Simulation summary

| Compound | Symmetry | Functional | Remark | Energy of mixing from Sr2CoPdN and Ba2CoPdN in the P4/mmm structure [meV/atom] |
|---|---|---|---|---|
| BaSrCoPdN | No. 74 | SevenNet-0 (machine-learned potential) | doubtful: the cell and its end members may not have kept one structure | 9.291 |